formula & case & theory & remark & net Mo growth per cycle at 100 °C [atoms/nm²] & net Mo growth per cycle at 300 °C [atoms/nm²] \\
\hline
Mo thermal ALD on Mo(321) (precursor: Mo(C5H5)(CO)2(NO), reactant: N2H4) & doses: 10 Pa for 2 s then 100 Pa for 10 s, with 5 s purges & a mean-field microkinetic model on rev-vdW-DF2 (worse than guessing on published processes) & this model missed its lab check; every site acts as a step edge in the model; the model has no sink for the precursor's carbon, so any that stays limits growth; saturation is unsure, as dense layers rebuild the surface; no growth of Mo, with solid C favoured; that may be false, as this functional puts deposition too far uphill; not yet steady & 0.00 & 0.085 \\